Task: estimate the DD-PBE0 on HSE06 geometries result for $\mathrm{Ru_{i}}$ in diamond cubic Si (space group No. 227) (charge -1, spin 1/2, about D2d symmetry).
Answer: total net spin on ruthenium atoms 0.52 electrons and total net spin on silicon atoms 0.48 electrons